Calculated properties

## α-cristobalite SiO2(101) with 4.9 single silanols per nm², surface O atom (bonded to Si, and to Mo of the adsorbate; 0.3 Å below the adsorbate-free surface's top heavy atom) beside the adsorbed product of the step O-MoCl2(OH)2* + H2O → O-MoCl(OH)3* + HCl (earlier: MoCl5 binds at O-H and loses Cl as HCl, then H2O replaces the grafted group's Cl with OH, releasing HCl (twice)), coverage 0.61 per nm²
r²SCAN ΔSCF on r²SCAN+rVV10 geometries results
remark: its lab check passed, but had no case like this; the product may have lower forms
O 1s core-level binding energy (CLBE, from the surface's pre-adsorption vacuum level, aligned to one measured peak): 536.59 eV
XPS chemical shift of O 1s from the substrate component: -1.38 eV
initial-state contribution to the substrate-referenced oxygen 1s binding-energy shift: -0.54 eV
O 1s core-level shift from the substrate line (final-state part only): -0.84 eV

## amorphous Al2O3 with a surface OH density of 7.2 nm⁻², surface O atom (bonded to H and Al, and to Hf of the adsorbate; 0.5 Å below the adsorbate-free surface's top heavy atom) beside reacted Hf(NEtMe)4 (turned into C12H33HfN4 (with H from the slab, on O)), surface coverage 0.45 nm⁻²
HSE06 ΔSCF on r²SCAN+rVV10 geometries results
remark: its lab check passed, but had no case like this; one small patch, and a learned potential made the glass; the surface is metastable, as it has a lower form; other products may be lower
O 1s core-level binding energy (CLBE, from the surface's pre-adsorption vacuum level, aligned to one measured peak): 537.03 eV
XPS chemical shift of O 1s from the substrate component: 1.03 eV

## clean TiN(100), O atom (bonded to O, and to Ti of the surface; one of 2 alike) of intact adsorbed O2, surface coverage 0.86 nm⁻²
RPBE ΔSCF on r²SCAN+rVV10 geometries results
remark: its lab check passed, but had no case like this
binding energy E_b of the oxygen 1s level with respect to the Fermi energy after calibration to one experimental line: 531.08 eV

## bare amorphous InGaZnO4, surface O atom (bonded to Ga and In, and to Ga of the adsorbate; 0.1 Å below the adsorbate-free surface's top heavy atom) beside intact adsorbed GaMe3, coverage 0.86 per nm²
HSE06 ΔSCF on r²SCAN+rVV10 geometries results
remark: its lab check passed, but had no case like this; one small patch, and a learned potential made the glass; at best metastable, as a reacted form is lower
O 1s core-level binding energy (CLBE, from the surface's pre-adsorption vacuum level, aligned to one measured peak): 536.20 eV
XPS chemical shift of O 1s from the substrate component: 0.16 eV

## amorphous HfO2 with 6.7 OH per nm², surface O atom (bonded to H and Hf, and to Ga of the adsorbate; donating an H bond to O; 1.3 Å below the adsorbate-free surface's top heavy atom) beside intact adsorbed GaEt3, coverage 0.84 per nm²
HSE06 ΔSCF on r²SCAN+rVV10 geometries results
remark: its lab check passed, but had no case like this; one small patch, and a learned potential made the glass
O 1s core-level binding energy (CLBE, from the surface's pre-adsorption vacuum level, aligned to one measured peak): 535.60 eV
XPS chemical shift of O 1s from the substrate component: 1.25 eV

## F-terminated bixbyite Y2O3(111) (9.3 F nm⁻²)
PBEsol ΔSCF on r²SCAN+rVV10 geometries results
remark: its lab check passed, but had no case like this; one of several forms of this termination
O 1s core-level binding energy of an interior atom about 4 Å below the surface (relative to vacuum, calibrated against one experimental peak): 534.14 eV

## OH-terminated m-ZrO2(-111) (4.5 bridging OH nm⁻²), surface O atom (bonded to 3 Zr, and to C of the adsorbate; 0.9 Å below the adsorbate-free surface's top heavy atom) beside intact adsorbed HCOOH, surface coverage 0.75 nm⁻²
r²SCAN ΔSCF on r²SCAN+rVV10 geometries results
remark: its lab check passed, but had no case like this; at best metastable, as a reacted form is lower; a bond of the surface opens
O 1s core-level binding energy (CLBE, from the surface's pre-adsorption vacuum level, aligned to one measured peak): 536.21 eV
XPS chemical shift of O 1s from the substrate component: 1.55 eV
initial-state contribution to the substrate-referenced oxygen 1s binding-energy shift: 0.99 eV
O 1s core-level shift from the substrate line (final-state part only): 0.56 eV

## bare Ru(0001), O atom (in MoO2; bonded to Mo) of the adsorbed product of the step MoO2Cl* → MoO2* + Cl* (earlier: MoO2Cl2 dissociates at its bond to Cl), coverage 0.99 per nm²
r²SCAN ΔSCF on r²SCAN+rVV10 geometries results
remark: its lab check passed, but had no case like this; the product may have lower forms
binding energy E_b of the oxygen 1s level with respect to the Fermi energy after calibration to one experimental line: 528.88 eV

## (2×1)-reconstructed Si(100) surface with one Si–NH2 and one Si–H per dimer, all Si–NH2 on the same side of the row, O atom (in H2O, which has no bond to the surface; bonded to 2 H; accepting an H bond from N, donating an H bond to N) of reacted H2O2 (split into H2O (with no bond to the surface) and O (on Si)), surface coverage 0.85 nm⁻²
HSE06 ΔSCF on r²SCAN+rVV10 geometries results
remark: other products may be lower
O 1s core-level binding energy (CLBE, from the surface's pre-adsorption vacuum level, aligned to one measured peak): 536.50 eV

## bare Mo(110) slab, O atom (bonded to H and C, and to Mo of the surface) of intact adsorbed acetic acid, surface coverage 0.89 nm⁻²
PBEsol ΔSCF on r²SCAN+rVV10 geometries results
binding energy E_b of the oxygen 1s level with respect to the Fermi energy after calibration to one experimental line: 533.58 eV

## bare W(110) slab, O atom (bonded to C, and to W of the surface) of intact adsorbed tricarbonyl(2,3-dimethylbutadiene)ruthenium, surface coverage 0.88 nm⁻²
r²SCAN ΔSCF on r²SCAN+rVV10 geometries results
remark: its lab check passed, but had no case like this; at best metastable, as a reacted form is lower
binding energy E_b of the oxygen 1s level with respect to the Fermi energy after calibration to one experimental line: 530.74 eV